Simulation summary

cubic GdRhTe (gadolinium rhodium telluride) [F4̄3m, no. 216] was studied in DFT (r2SCAN), where its density equals 9.19 g/cm³, its formation energy with respect to competing phases equals -40 meV per atom and its crystal binding energy relative to isolated atoms equals 5.12 eV per atom.
the eta2-CuAl (201̄) surface was studied in r2SCAN+rVV10, where its electron work function equals 4.3 eV.
Within r2SCAN+rVV10, orthorhombic ScTeSe [Cmcm, no. 63] is found to have a magnetic moment of 0.0 μB/atom.
Within DFT (r2SCAN), CaRu2Ge2 [I4/mmm] is found to have an average volume per atom of 18 A^3/atom.
Within the study of adsorption in HSE06 (starting from r2SCAN's structures), a (111)-oriented surface of orthorhombic PrIr₂B₂ (praseodymium iridium boride) [Fddd, no. 70] is found to have an adsorption energy E_ads of H at the HSE06 level of -0.82 eV, an adsorption energy E_ads of S at the HSE06 level of -2.209 eV and an E_ads(H) − E_ads(S) (HSE06) of 1.39 eV.
Within DFT (r2SCAN), tetragonal Sr-Ag-Al compound Sr₂AgAl₇ [P4mm, no. 99] is found to have a spin polarization P of the electric current (P < 0 for minority spin) of 0.00 %, a minimum plasma frequency over all directions of 1.35 eV, a largest principal value of the plasma frequency tensor of 4.77 eV, a bulk resistivity times mean free path, ρ_0λ of 25.5 10⁻¹⁶ Ω m², a ρλ along the best axis of 18.0 10⁻¹⁶ Ω m² and a ρλ along the worst axis of 149.9 10⁻¹⁶ Ω m².
Within an optimally tuned hybrid with spin-orbit coupling, triclinic Sr₃Ga₄O₉ (strontium gallium oxide) [P1̄, no. 2] is found to have a theoretical band gap E_g of 5.9 eV.
The (130) surface of Hf3PtN [Cmcm] was studied in DFT (r2SCAN), where its electron work function equals 3.9 eV.
Within the study of a defect in HSE06 (with r2SCAN+rVV10's lattice and size correction), the K_Pb defect in orthorhombic PbS (lead sulfide) [Cmcm, no. 63] is found to have a depth of the defect donor level from the conduction band edge (HSE06 hybrid functional) of 1.42 eV, a defect acceptor ionization energy E_A − E_V calculated with HSE06 of 0.24 eV and a deepest defect energy level above the VBM or below the CBM, whichever is closer (DFT-HSE06) of 0.24 eV.
Within DFT (r2SCAN), the hexagonal Nb₅Si₃B (112̄0) surface [P6₃/mcm, no. 193] is found to have a specific surface energy of 2.5 J m-2.
Within DFT (r2SCAN), tetragonal Ni-Zn-Ga compound NiZnGa₄ [I4/mcm, no. 140] is found to have a density of 7.31 g/cm³, a formation energy with respect to competing phases of 34 meV per atom, a crystal binding energy relative to isolated atoms of 3.07 eV per atom and a density of states at the Fermi level of 0.32 per eV per atom.
The v_Se⁰ defect in spinel La₂CdSe₄ (Se-rich) was studied in r2SCAN+rVV10, where its formation energy E_f equals 2.9 eV.
In experiments on La3NbO7 (phase not stated), the band gap is 3.9 eV (powder). La3NbO7 [Cmcm] was studied in hybrid DFT (HSE06), where its theoretical band gap E_g equals 4.3 eV.
V on Cr's site in Ba2CrO5 [C2/m] was studied in the study of a defect (r2SCAN, against HSE06's band edges, with one trapped carrier's self-interaction removed), where its defect formation energy at mid-gap under the most favorable growth conditions equals 1.16 eV.
Within r2SCAN+rVV10, the (100) surface of CuGa3As2Te2 [Fmm2] (against: water) (remark: from the mean of two faces 0.3 eV apart) is found to have an ionization energy (IE) calculated with a semilocal XC functional of 4.81 eV and an electron affinity at the semilocal level of 4.12 eV.
Within DFT (r2SCAN), Sc2ZnGe2 [P4/mbm] is found to have a magnetic moment of 0.0 μB/atom.